Computed values

According to DFT-PBE, the neutral Cu vacancy in Au6Cu [#166] (simulation box of 28 atoms) has a density of states N(E) averaged over approximately EF ± 0.4 eV of 0.310 states/eV per atom.

At the revPBE level, the (10-10) WAs surface [#186] (7.9 Å thick layer) (remark: doubtful) shows a density of states N(E) averaged over approximately EF ± 0.4 eV of 0.830 states/eV per atom.

At the GFN1-xTB (tight binding) level, In on the C site in Ge5C [#119] (on 1 of 5 sublattice sites) shows a density of states N(E) averaged over approximately EF ± 0.4 eV of 0.145 states/eV per atom.

At the DFT-PBE level, neutral antisite Ag on the Ta sublattice in AgTaS3 [#63] (simulation box of 30 atoms) shows a density of states N(E) averaged over approximately EF ± 0.4 eV of 0.219 states/eV per atom.

According to DFT-PBE, B on the C site (site 3 of 4) in Zr2Ta5C7 [#12] (on 1 of 21 sublattice sites) has a density of states N(E) averaged over approximately EF ± 0.4 eV of 0.290 states/eV per atom.

At the PBE+D3(BJ) level, BiTaS4 [#8] (remark: doubtful) shows a density of states N(E) averaged over approximately EF ± 0.4 eV of 0.259 states/eV per atom.

At the DFT (r2SCAN) level, the neutral Ag vacancy (10-fold site) in beta-silver(I) telluride [#14] (simulation box of 24 atoms) shows a density of states N(E) averaged over approximately EF ± 0.4 eV of 0.294 states/eV per atom.

At the AM05 level, Ga on the Al site (next to 6 Al and 6 V) in TiV3Al2C2 [#156] (on 1 of 8 sublattice sites) shows a density of states N(E) averaged over approximately EF ± 0.4 eV of 0.510 states/eV per atom.

At the rVV10 level, B2 YIn [#221] shows a density of states N(E) averaged over approximately EF ± 0.4 eV of 0.649 states/eV per atom, an arithmetic mean of the Voigt and Reuss shear moduli of 21.82 GPa, a Young's modulus E in the Hill approximation of 58.16 GPa, a C11 of 66.94 GPa, a C12 of 53.52 GPa and a C44 of 45.37 GPa.

At the DFT (r2SCAN) level, neutral Li at an interstitial site in Ti3AlN4 [#156] (simulation box of 32 atoms) shows a density of states N(E) averaged over approximately EF ± 0.4 eV of 0.454 states/eV per atom.

At the optB88-vdW level, HfAl4NbC6 [C2/m] shows a density of states N(E) averaged over approximately EF ± 0.4 eV of 0.496 states/eV per atom.

At the DFT-PBE level, TiNiSi2 [#47] (biaxially strained by +1.5% in the (010) plane (tetragonal {110})) shows a density of states N(E) averaged over approximately EF ± 0.4 eV of 0.520 states/eV per atom.

According to DFT (LDA), molybdenum mononitride (MoN) [#194] has a density of states N(E) averaged over approximately EF ± 0.4 eV of 0.449 states/eV per atom.

According to DFT (r2SCAN), a neutral Al vacancy (site 2 of 3) in MoAl5 [P6322] (48-atom cell) (remark: doubtful) has a density of states N(E) averaged over approximately EF ± 0.4 eV of 0.255 states/eV per atom.

At the optB88-vdW level, PtTe [#166] ((0001) biaxial strain, ε∥ = +1%) shows a density of states N(E) averaged over approximately EF ± 0.4 eV of 0.488 states/eV per atom.

According to DFT-PBEsol, a neutral native Ag interstitial in hcp elemental silver (simulation box of 36 atoms) (remark: doubtful) has a density of states N(E) averaged over approximately EF ± 0.4 eV of 0.257 states/eV per atom.

According to RPBE, Zr2TiPdSi4 [#6] has a density of states N(E) averaged over approximately EF ± 0.4 eV of 0.553 states/eV per atom.

According to DFT-PBEsol, the neutral Ni vacancy in ZrNi4Zn [#216] (simulation box of 24 atoms) has a density of states N(E) averaged over approximately EF ± 0.4 eV of 0.701 states/eV per atom.

According to rev-vdW-DF2, Sb on the Te site (next to 3 Mo) in TiMoTe4 [#187] (biaxial ε∥ = +1.5% on (0001), 6.25% Sb) has a density of states N(E) averaged over approximately EF ± 0.4 eV of 0.558 states/eV per atom.

At the DFT-PBEsol level, a substitutional Au atom in hcp copper [#194] (on 1 of 36 sublattice sites) shows a density of states N(E) averaged over approximately EF ± 0.4 eV of 0.303 states/eV per atom.

At the DFT-PBE level, TaMoS2Se2 [#187] (biaxially strained by -3% in the ordered crystal's own (0001) plane) (remark: doubtful) shows a density of states N(E) averaged over approximately EF ± 0.4 eV of 0.433 states/eV per atom.

According to DFT-PBEsol, a neutral Nb vacancy in Nb2CP [P63/mmc] (32-atom cell) has a density of states N(E) averaged over approximately EF ± 0.4 eV of 0.275 states/eV per atom.

According to DFT (r2SCAN), P on the C site in LaB2C2 [#127] (25% P doping) has a density of states N(E) averaged over approximately EF ± 0.4 eV of 0.199 states/eV per atom.

According to DFT-PBE, Sc2SeTe2 [#187] (remark: doubtful) has a density of states N(E) averaged over approximately EF ± 0.4 eV of 0.120 states/eV per atom.

At the revTPSS level, SrPbZrNbO6 [#10] shows a density of states N(E) averaged over approximately EF ± 0.4 eV of 0.276 states/eV per atom.

According to DFT-PBE, Fe6PtNi [#225] has a density of states N(E) averaged over approximately EF ± 0.4 eV of 1.126 states/eV per atom, a spin polarization around the Fermi energy of -53.09 % and a largest atomic spin magnetic moment of 2.639 μ_B.

At the DFT (LDA) level, Zr on the Ti site in TiMo3Al3 [#146] (on 1 of 5 sublattice sites) shows a density of states N(E) averaged over approximately EF ± 0.4 eV of 0.796 states/eV per atom.

According to DFT-PBEsol, Bi on the Sb site in Th2SbN2 [#139] ((001)-oriented, in-plane biaxial strain of -2%, 1 of 5 sites doped) has a density of states N(E) averaged over approximately EF ± 0.4 eV of 0.223 states/eV per atom.

According to DFT-PBE, Cl on the S site (5-fold site) in LiScTaS4 [#10] (25% Cl doping) has a density of states N(E) averaged over approximately EF ± 0.4 eV of 0.380 states/eV per atom.

At the DFT (r2SCAN) level, P on the Ge site (site 1 of 4) in ordered Sn0.2Ge0.8 [#12] (12.5% P doping) shows a density of states N(E) averaged over approximately EF ± 0.4 eV of 0.141 states/eV per atom.

According to AM05, the neutral Ge vacancy in Si4C3Ge [#215] (simulation box of 64 atoms) (remark: doubtful) has a density of states N(E) averaged over approximately EF ± 0.4 eV of 0.056 states/eV per atom.

According to DFT (r2SCAN), RuCuAl4 [#166] has a density of states N(E) averaged over approximately EF ± 0.4 eV of 0.378 states/eV per atom.